Computed values

Ca2Ru2O7 (space group Fd-3m) by r²SCAN → volume 12.1 Å³ per atom